Simulation summary

Formula  Space group  Theory  Result
rhombohedral Ge$_3$As$_2$Se$_6$  R-3m  HSE06 + SOC  intrinsic a-axis thermopower at 300 K 22 μV K⁻¹; intrinsic S$_{cc}$(300 K) -103 μV K⁻¹; intrinsic S$_{cc}$(600 K) 173 μV K⁻¹; intrinsic S$_{cc}$(900 K) 214 μV K⁻¹
tetragonal BiTaO$_4$  I4$_1$/a  DFT-r2SCAN  polaron mass for holes 3.7 m_e